Simulation summary

Ir0.25Ti0.75O2 (P4_2/mnm), random alloy; r2SCAN; mean sizes of spin moments in atomic spheres (Ir): 0.23 μB
Ni0.25Mg1.75GeO4 (Fd-3m), random alloy; r²SCAN+U; mean sizes of spin moments in atomic spheres (Ni): 1.69 μB